RuCo [R-3m] by DFT (PBE) (remark: not the ground state; doubtful) => spin polarisation near the Fermi level -14.34 %, largest spin moment on one atom 1.101 μB
SnZnCu$_2$O$_4$ [P-3m1], biaxially strained by +2.25% in the (0001) plane by DFT (PBEsol) => spin polarisation near the Fermi level -43.57 %, largest spin moment on one atom 0.167 μB, energy relative to the unstrained cell 5.160 meV/atom, mean in-plane stress, positive in tension 2.863 GPa
rocksalt NiO, biaxially strained by +2.4% in the (001) plane by WC (remark: not the ground state) => spin polarisation near the Fermi level -7.85 %
La3FeAl2O9 [P4/mmm] by DFT (PBE) (remark: doubtful: the k-mesh, or the interpolation on it, may be too coarse) => spin polarisation near the Fermi level -57.93 %, largest spin moment on one atom 2.119 μB
Sc5CoSb3 [P63/mcm] by DFT (PBE) => spin polarisation near the Fermi level 4.13 %
FeIrNi2 [Pmm2], at 6 GPa by DFT (PBE) => spin polarisation near the Fermi level -1.53 %, largest spin moment on one atom 2.870 μB
InMn$_3$C [Pm-3m] by DFT (PBEsol) => spin polarisation near the Fermi level -34.20 %, largest spin moment on one atom 1.327 μB
Cu$_2$NiPt [Pmm2] by DFT (r2SCAN) (remark: doubtful) => spin polarisation near the Fermi level -49.99 %